Simulation summary

formula	symmetry	case	functional	average displacement of first-nearest-neighbor atoms away from the defect site [Å]	maximum host-atom displacement [Å]
Be2HgZn3Te6	Cm	neutral tellurium vacancy (V_{Te}) (site 1 of 6), 36-atom host supercell	r2SCAN	-0.045	0.870
Nb8As3P5	Cmm2	neutral P vacancy (site 2 of 3), 32-atom cell	r2SCAN	0.034	0.067
InAl3P2As2	Amm2	neutral As vacancy (next to 2 Al and 2 In), 32-atom cell	r2SCAN	-0.205	0.530
kaliochalcite (KH3Cu2S2O10)	-	neutral oxygen vacancy (V_{O}) (site 3 of 4), 36-atom host supercell	r2SCAN	-0.149	0.227
Y2IrNi3	R-3m	neutral nickel vacancy (V_{Ni}), 24-atom host supercell	r2SCAN	0.039	0.076
Sb2Se	P-3m1	neutral selenium vacancy (V_{Se}) (6-fold site), 36-atom host supercell	r²SCAN+D3(BJ)	-0.123	0.480
V5O12	P1	neutral oxygen vacancy (Vac_{O}) (site 8 of 12), 34-atom host supercell	HSE06	0.483	0.533
In3GaSb4	I-42m	neutral gallium vacancy (V_{Ga}), 40-atom host supercell	r2SCAN	-0.306	0.307
CaAg6Al6	C2/m	neutral antisite calcium on the silver sublattice (Ca_{Ag}) (site 1 of 3), 26-atom host supercell	r2SCAN	0.082	0.747
WCo4NiSi9	R3m	neutral cobalt vacancy (V_{Co}) (site 1 of 4), 45-atom host supercell	r2SCAN	-0.040	0.051
CdZn5O6	Cm	neutral Zn vacancy (site 2 of 5), 24-atom cell	r2SCAN	0.208	0.236
Co2Ni2GeSi3	Pm	neutral antisite silicon on the germanium sublattice (Si_{Ge}), 32-atom host supercell	r2SCAN	-0.045	0.067